Calculated properties

Within HSE06 hybrid DFT, interstitial O near SiO2-covered polar faces of GaN (0.1 Å into the GaN from interface 1, the Ga face, (0001), of GaN against SiO2, bonded to 2 Si at charge 0, bonded to 2 Ga at charge -2) (remark: one site in one model; this method missed its lab check) is found to have an ε_vert(-1→-2) − E_VBM(GaN) of 3.45 eV, an ionic relaxation energy in charge state -2 after a vertical transition from charge state -1 of 1.27 eV, an ε_vert(-2→-1) − E_VBM(GaN) of 1.13 eV, an ionic relaxation energy in charge state -1 after a vertical transition from charge state -2 of 1.04 eV and a mass-weighted structural difference between the equilibrium geometries in charge states -1 and -2 of 3.5 amu^½ Å.